{"formula": "UCo₄B", "sg": "P6/mmm, No. 191", "xc": "DFT (PBEsol)", "remark": "doubtful", "density of electronic states g(E) within roughly 0.4 eV on either side of the Fermi level [states/eV per atom]": 1.219, "spin polarization ratio near the Fermi energy [%]": -32.05, "largest local magnetic moment (spin contribution) [μB]": 1.104}
{"formula": "cubic GaN", "case": "uniaxial [110] strain of -1.6%", "xc": "Tersoff (force field)", "E(ε) − E(0) [meV/atom]": 2.344, "applied uniaxial stress (σ > 0 for tension) [GPa]": -4.100}
{"formula": "Ti₃NiS₆", "sg": "R3̄, No. 148", "case": "uniaxial [11̄00] strain of -1.5%", "xc": "DFT (r2SCAN)", "mean lateral strain ε_lat [%]": 0.318}
{"formula": "V₂MoTe₆", "sg": "C2/m, No. 12", "xc": "r2SCAN+D3(BJ)", "a [angstrom]": 17.18, "unit-cell parameter b [angstrom]": 3.551, "cell length c [angstrom]": 7.979, "D_calc [g/cm^3]": 7.099, "average distance from each atom to its closest neighbor [angstrom]": 2.622, "lattice parameter β (conventional cell) [deg]": 112.2}
{"formula": "Sc₂SeTe₂", "sg": "R3m, No. 160", "case": "(0001) biaxial strain, ε = -2.4%", "xc": "r2SCAN+rVV10", "computed band gap Eg [eV]": 0.33}
{"formula": "Mo₂CrTaN₄", "sg": "P3̄m1, No. 164", "case": "fixed Mo₂CrRuN₄ cell", "xc": "MACE-MPA-0 (machine-learned potential)", "elastic stiffness constant C44 [GPa]": 198.3, "Poisson's ratio (Hill)": 0.323, "longitudinal sound velocity vl (polycrystalline) [km/s]": 8.571, "transverse elastic wave velocity in the polycrystal [km/s]": 4.380, "Debye characteristic temperature from elastic data [K]": 688.8}
{"formula": "Ni7Sb", "sg": "Fm-3m", "xc": "PET-OMat-S (machine-learned potential)", "remark": "without LO-TO splitting", "highest optical phonon frequency at Γ [cm^-1]": 302}
{"formula": "SrPdTe", "sg": "I4₁md, No. 109", "xc": "DFT (r2SCAN)", "a [angstrom]": 4.487, "cell length c [angstrom]": 16.25, "D_calc [g/cm^3]": 6.529, "average distance from each atom to its closest neighbor [angstrom]": 2.906}